First-principles data

According to r2SCAN+SOC, the (100) GaIn₂PSb₂ surface (I4̄m2, no. 119) (6.6 Å thick) has a calculated min. direct gap of 0.658 eV.

According to HISS, WMgCa₂N₄ (Pmn2₁, no. 31) has a calculated min. direct gap of 4.393 eV and a directionally averaged hole effective mass (harmonic mean) of 2.358 m_e.

According to HSEsol, the (010) Zn₂Hg₃Se₂Te₃ surface (Cm, no. 8) (6.5 Å thick) has a calculated min. direct gap of 1.742 eV.

According to r2SCAN+D3(BJ)-ATM+SOC, BiCdCsBr₆ (P312, no. 149) has a calculated min. direct gap of 2.838 eV.

According to hybrid DFT (HSE06), the (112̄0) Zn₃MgSSe₃ surface (P3m1, no. 156) (9.9 Å thick) has a calculated min. direct gap of 3.253 eV.

According to hybrid DFT (HSE06), the (100) CdBa₂P₂ surface (Cmc2₁, no. 36) (8.9 Å thick) has a calculated min. direct gap of 1.174 eV.

According to hybrid DFT (HSE06), the (100) HgBaAsF surface (P4/nmm, no. 129) (6.7 Å thick) has a calculated min. direct gap of 1.183 eV.

According to HISS+SOC, CuLaSrSe₃ (P2₁/m, no. 11) has a calculated min. direct gap of 1.812 eV.

According to HISS, a (100)-oriented slab of Tl₂BeSiTe₄ (ca. 8 Å thick, in the ordered crystal's own setting, outermost Te sites occupied by Se) has a calculated min. direct gap of 1.423 eV.

According to hybrid DFT (HSE06), the (100) PbCs₂F₂Cl₂ surface (I4/mmm, no. 139) (4.9 Å thick) has a calculated min. direct gap of 5.434 eV.

At the HISS level, the (010) CdMgSSe surface (Pmc2₁, no. 26) (21.5 Å thick) shows a calculated min. direct gap of 3.094 eV.

According to HSEsol, the (010) Ga₅NPAs₃ surface (Cm, no. 8) (7.6 Å thick) has a calculated min. direct gap of 2.081 eV.

At the HSE12s level, germanium(II) iodide (P3̄m1, no. 164) shows a calculated min. direct gap of 2.590 eV.

At the HISS+SOC level, the (010) TlNa₄I₅ surface (Immm, no. 71) (9.9 Å thick) shows a calculated min. direct gap of 3.788 eV.

According to hybrid DFT (HSE06), HgCdS₂ (Pna2₁, no. 33) has a calculated min. direct gap of 1.290 eV.

At the HSE06+D3 level, rhodium bromide (C2/m, no. 12) shows a calculated min. direct gap of 2.811 eV.